{"compound": "La3RhZn3Sn2", "space_group": "P-62m", "method": "MS-PBEl", "calculated band gap [eV]": 0.00}